First-principles data

With HSE06 hybrid DFT, we obtain for the rubidium palladium hydride Rb2PdH2 (I4/mmm) an E_form of -0.31 eV per atom.

With HSE06 hybrid DFT, we obtain for the (010) surface plane of CdZn3S2Se2 (Cm) (d_slab = 9.9 Å) a surface energy σ of 0.38 J m-2.

Calculations on intermetallic TaRu (Cmmm) with r²SCAN+rVV10 yield a density of states N(E) averaged over approximately EF ± 0.2 eV of 0.793 states/eV per atom and an average Fermi velocity of 4.674 10⁵ m/s.

With DFT (PBEsol), we obtain for a neutral vacant chlorine site (Va_Cl) (next to 5 Li) in lithium chromium chloride Li5CrCl8 (Cmmm) (28-atom supercell) a net magnetic moment of the simulation cell (spin only) of 7 Bohr magnetons and a largest on-site spin moment of 3.057 Bohr magnetons.

Calculations on Bi8Se5Cl (Cm) (dopants on nearby sites) with r²SCAN+D3(BJ) yield a pair binding energy (negative = bound) of -0.059 eV.

Calculations on an yttrium atom occupying an antimony lattice site (Y_Sb) in tetradymite-type Sb2SeTe2 (R-3m) (substituted fraction x = 1/14) with optB88-vdW (remark: doubtful: it includes the strain energy of another functional's geometry) yield a ΔE_sub of -3.72 eV.

Calculations on the (100) surface plane of intermetallic Mg4RhCu (I422) (d_slab = 6.3 Å) with PET-MAD-S 1.6 (machine-learned potential) yield a surface energy σ of 1.36 J m-2.

With DFT (PBEsol), we obtain for the thallium cadmium titanium oxide Tl2CdTiO4 (I-4) a strong-absorption onset (α = 10 μm⁻¹) of 2.481 eV, an optical reflectance for 589 nm light of 23.23 %, a RI at 589 nm of 2.860, an imaginary part of the refractive index at 589 nm of 0.044, a RI at 193 nm of 2.131 and an imaginary part of the refractive index at 193 nm of 1.714.

Calculations on the potassium sodium scandium iodide KNa2ScI6 (R3) with HISS yield a computed widest band gap in the vicinity of the Fermi level of 4.193 eV and a computed ε(lowest unoccupied) − ε(highest occupied) of 4.193 eV.

Calculations on the (10-10) surface plane of sodium lutetium oxide NaLuO2 (R-3m) (d_slab = 5.7 Å) with r2SCAN meta-GGA (remark: doubtful: the gap is so narrow that the bands may be crossed or inverted) yield a computed min. direct gap of 0.106 eV.

With HSE06 hybrid DFT, we obtain for the (001) surface plane of titanium molybdenum silicide TiMoSi (Pnma) (d_slab = 4.0 Å) a work function of 4.56 eV.

Calculations on Pb substituting for In (site 1 of 3) in In3Ga4AlSb8 (Pm) (1 in 6) with HSE06 hybrid DFT yield a computed ε(lowest unoccupied) − ε(highest occupied) of 0.000 eV.

Calculations on Ga2AlInP3As (Cm) with PET-OMat-S+D3(BJ) (machine-learned potential) yield a bulk modulus K of 74 GPa.

Calculations on the (100) surface plane of magnesium zinc oxide MgZn3O4 (I4/mmm) (d_slab = 6.4 Å) with PBEsol+D3(BJ) yield a valence band maximum below the vacuum level of 4.66 eV.

With r²SCAN+SOC, we obtain for the palladium copper antimonide PdCu4Sb (F-43m) a density of states N(E) averaged over approximately EF ± 0.4 eV of 0.402 states/eV per atom.

Calculations on a neutral Na interstitial in Na6OTe2 (P-3m1) (27-atom cell) with HSE06 hybrid DFT yield a computed widest band gap in the vicinity of the Fermi level of 1.955 eV and a computed ε(lowest unoccupied) − ε(highest occupied) of 0.000 eV.

With DFT (PBEsol), we obtain for a neutral vacant arsenic site (Va_As) in Y3AsTe2 (P-3m1) (54-atom supercell) a density of states N(E) averaged over approximately EF ± 0.4 eV of 0.483 states/eV per atom.

Calculations on VWSn (I4/mmm) with PET-OMat-S (machine-learned potential) yield a lowest zone-centre optic mode frequency (negative when imaginary) of 56.52 cm⁻¹.

With HLE16, we obtain for the (001) surface plane of β-LiAlH4 (d_slab = 10.4 Å) a CBM depth below vacuum of 2.50 eV.

Calculations on the (0001) surface plane of intermetallic Ta2Nb5 (R-3m) (d_slab = 13.3 Å) with r2SCAN meta-GGA yield a density of states N(E) averaged over approximately EF ± 0.2 eV of 1.212 states/eV per atom.

With DFT (PBEsol), we obtain for a neutral vacant oxygen site (Va_O) (4-fold site) in SrCO3 (Imm2) (vs. pure elements, 30 atoms/cell) an E_form of 4.74 eV.

With HSE06 hybrid DFT, we obtain for chalcopyrite ZnSiP2 (I-42d) a computed widest band gap in the vicinity of the Fermi level of 2.005 eV and a computed ε(lowest unoccupied) − ε(highest occupied) of 2.005 eV. In experiments on it, the band gap is 2.07 eV (chalcopyrite, pseudodirect).

Calculations on a (11-20)-oriented film of potassium zinc phosphide KZnP (thickness ~8 Å, Cs replacing the outermost K atoms) with N12-SX yield a computed VBM–CBM gap of 1.95 eV.

Calculations on the (100) surface of Sr3SiCl2 (Immm) (12.2 Å film) with r²SCAN+D3(BJ) yield a valence band maximum below the vacuum level of 2.27 eV.

With PET-MAD-S 1.6 (machine-learned potential), we obtain for Li substituting for Ag in PtAg2Cu3 (Pmmm) (1 in 12) a ΔE_sub of -0.94 eV.

With HSE06 hybrid DFT, we obtain for a neutral vacant antimony site (Va_Sb) (next to 4 Ga) in gallium aluminum antimonide Ga2Al3Sb5 (I-4m2) (30-atom supercell) a computed widest band gap in the vicinity of the Fermi level of 0.343 eV and a computed ε(lowest unoccupied) − ε(highest occupied) of 0.000 eV.

Calculations on the (001) surface of Ba8Au2P (C2/m) (14.8 Å film) with HSE06 hybrid DFT yield a computed VBM–CBM gap of 0.00 eV.

With PBEsol+U, we obtain for the tungsten osmium telluride W2OsTe4 (P-1) a CBM effective mass of 0.72 m0.

Calculations on a neutral copper-on-gold antisite defect (Cu_Au) in intermetallic PtAu2Cu4 (I4/mmm) (28-atom supercell) with r2SCAN meta-GGA yield an average outward movement of the atoms coordinating the defect site of -0.068 Å and a maximum displacement of a host atom from its unrelaxed position of 0.077 Å.

With HSE06 hybrid DFT, we obtain for a neutral vacant sulfur site (Va_S) (site 1 of 4) in Zn4S2SeTe (P3m1) (48-atom supercell) a computed widest band gap in the vicinity of the Fermi level of 0.993 eV and a computed ε(lowest unoccupied) − ε(highest occupied) of 0.993 eV.

Calculations on a 2D form of In2Te5(II) (layer count 3) with vdW-DF-cx yield a CBM depth below vacuum of 4.35 eV.

With r²SCAN+rVV10, we obtain for Ge2Bi2Se5 (P-3m1) an E_form of -0.31 eV per atom.